Simulation summary

crystal	space group	case	method	remark	substitution energy [eV]
B5N2P2As	I-4m2	Si atom occupying a B lattice site (Si_{B}) (next to 2 N), 1 in 25	TM	doubtful: it includes the strain energy of another functional's geometry	1.15
Cu2ZnSiS4	Pc	Ga substituting for Si, 1 in 4	HSE06	doubtful: it includes the strain energy of another functional's geometry	0.93
TlOCl	-	S atom occupying a Cl lattice site (S_{Cl}) in a sheet, 1 in 8	r²SCAN+rVV10	-	2.37
SnFeCu2S4	I-42m	Mn atom occupying a Cu lattice site (Mn_{Cu}), 1 in 8	PET-OMat-S (machine-learned potential)	not the ground state	-0.04
Al7Ag2Mg3	R-3m	Ge atom occupying an Al lattice site (Ge_{Al}) (7-fold site), 1 in 28	HSE06	-	0.18
NiMgP2O7	C2	S atom occupying an O lattice site (S_{O}) (site 1 of 4), 1 in 21	PBEsol	-	4.47
Al2RaTe4	I422	Y substitutional on Ra, on 1 of 4 sublattice sites	HSE06	doubtful	2.57
delta-Pd2Al3	P-3m1	Hf substituting for Al (6-fold site), 1 in 27	PET-OMat-S (machine-learned potential)	-	0.82
BiScO4	Cmmm	Cd atom occupying a Sc lattice site (Cd_{Sc}), 1 in 4	PET-OMat-S+D3(BJ) (machine-learned potential)	-	8.21
gamma'-MoC	-	In atom occupying a Mo lattice site (In_{Mo}) (site 1 of 2), 1 in 16	SevenNet-l3i5 (machine-learned potential)	-	5.38
Al4Ga4As7Sb	Cm	In atom occupying an Al lattice site (In_{Al}) (site 4 of 4), 1 in 8	SevenNet-l3i5 (machine-learned potential)	-	0.59
Ti2Ag	I4/mmm	Pt substituting for Ti, 1 in 18	PET-OMat-S (machine-learned potential)	-	-0.82
Ti5Si3	P6_3/mcm	Co atom occupying a Ti lattice site (Co_{Ti}) (15-fold site), 1 in 20	r²SCAN+rVV10	-	2.00
V5W2Cr	I4/mmm	Mo substituting for Cr, 1 in 4	r2SCAN	-	-0.50
RbPS3	Immm	Sb atom occupying a P lattice site (Sb_{P}), 1 in 8	r2SCAN	-	1.25
Zn3Zr4Hf	P4/mmm	W atom occupying a Zr lattice site (W_{Zr}) (next to 4 Hf, 4 Zn and 4 Zr), 1 in 16	r2SCAN	-	1.35
AlScO3 perovskite	Pnma	Ta atom occupying an Al lattice site (Ta_{Al}), 1 in 8	r2SCAN	-	4.34
ordered PbSe0.5Te0.5	P2/m	S atom occupying a Se lattice site (S_{Se}) (site 2 of 2), 1 in 6	HSE06	-	0.18
Sr2Pd3AuGa4	P-4m2	Zn substituting for Ga (site 1 of 3), 1 in 16	r2SCAN	-	0.32
AlIn2N2As	Imm2	Hg atom occupying an In lattice site (Hg_{In}), 1 in 10	MACE-MPA-0 (machine-learned potential)	-	1.74
tetragonal Cr2B	-	C atom occupying a B lattice site (C_{B}), 1 in 8	optB88-vdW	doubtful: it includes the strain energy of another functional's geometry	0.92
BaH5O3Br	P4/nmm	Cl atom occupying an O lattice site (Cl_{O}) (1-fold site), 1 in 12	r²SCAN+D3(BJ)	doubtful	3.50
ThSi2-type YSi2	I4_1/amd	Sb atom occupying a Si lattice site (Sb_{Si}), 1 in 36	r2SCAN	doubtful	1.16
CuSbSe	P2_13	Mn atom occupying a Sb lattice site (Mn_{Sb}), 1 in 8	LDA	doubtful: it includes the strain energy of another functional's geometry	1.41
Zr2Si	I4/mcm	Mn atom occupying a Zr lattice site (Mn_{Zr}), 1 in 16	r2SCAN	doubtful: it includes the strain energy of another functional's geometry	1.69
InTe	I4/mcm	Sc atom occupying an In lattice site (Sc_{In}) (4-fold site), 1 in 16	PBEsol	-	-1.76
La2IrPt3Si4	P-4m2	Ga substituting for Pt (4-fold site), 1 in 12	r²SCAN+rVV10	-	1.49
Zr3O	P6_322	Mo atom occupying a Zr lattice site (Mo_{Zr}), 1 in 18	BEEF-vdW	doubtful: it includes the strain energy of another functional's geometry	1.55
PbSnS3	Pnma	Bi substituting for Sn, 1 in 8	optPBE-vdW	doubtful: it includes the strain energy of another functional's geometry	1.09
ordered In0.875Ga0.125P	Cm	S atom occupying a P lattice site (S_{P}) (site 5 of 8), 1 in 16	SevenNet-l3i5 (machine-learned potential)	-	-0.56
kagome-staircase V2Ni3O8	-	F atom occupying an O lattice site (F_{O}) (site 2 of 3), 1 in 16	PBEsol	-	-0.18
ZnLa2BaS5	I4/mcm	Ca atom occupying a La lattice site (Ca_{La}), 1 in 8	HSE06	-	2.92